DFT results

| compound | space group | method | bulk modulus B_0 [GPa] |
|---|---|---|---|
| VNi3Rh | Cm | DFT-r2SCAN | 233 |
| Y3SiN | Cmcm | DFT-r2SCAN | 96 |
| MgCu7 | Fm-3m | DFT-r2SCAN | 135 |
| AgSnP2Se6 | C2 | r2SCAN+rVV10 | 27 |
| Hf6GeBi2 | P-62m | DFT-r2SCAN | 120 |
| C6H14AgClN2O4 | P2_1/m | r2SCAN+rVV10 | 17 |
| Ba6Pd2Zn | P-31m | DFT-r2SCAN | 16 |
| 3R-ZrCl2 | R3m | r2SCAN+rVV10 | 40 |
| BaHfOS2 | P4/mmm | DFT-r2SCAN | 100 |
| ScNi4Rh | F-43m | DFT-r2SCAN | 188 |
| BaSrGa4O8 | P-31m | DFT-r2SCAN | 101 |
| MgCoRhSn | F-43m | DFT-r2SCAN | 134 |
| TiCoIrZn | F-43m | DFT-r2SCAN | 193 |
| Cu9Ga2Al | P4/mmm | DFT-r2SCAN | 150 |
| YHf3N4 | P63/mmc | DFT-r2SCAN | 243 |
| Ba2Ca2Bi2O | I4/mmm | r2SCAN+rVV10 | 42 |
| NiGeSe3 | C2/m | r2SCAN+rVV10 | 28 |
| Ca2AgSn | P4/mmm | DFT-r2SCAN | 43 |
| V5W2Mo4 | C2/m | DFT-r2SCAN | 245 |
| PbNiF6 | R-3 | r2SCAN+U | 32 |
| CaLaMg | P4/nmm | DFT-r2SCAN | 25 |
| Zr4ZnGaN2 | P-6m2 | DFT-r2SCAN | 146 |
| Sr2GaSbSe5 | Cmc2_1 | r2SCAN+rVV10 | 45 |
| Sc2CuAu2ZnAl2 | P-4m2 | DFT-r2SCAN | 120 |
| DyCo4B | P6/mmm | DFT-r2SCAN | 169 |
| La2Pd3Zn4Sn | P-4m2 | DFT-r2SCAN | 93 |
| Co9Se8 | Fm-3m | DFT-r2SCAN | 52 |
| C18H30O2 | P-1 | r2SCAN+rVV10 | 12 |
| TiNi3-type ThPd3 | P63/mmc | DFT-r2SCAN | 149 |
| YNiAs2 | P4/nmm | DFT-r2SCAN | 100 |
| Ca2ScPt3Si4 | P-4m2 | DFT-r2SCAN | 118 |
| SrV(PO4)2 | C2/m | r2SCAN+U | 76 |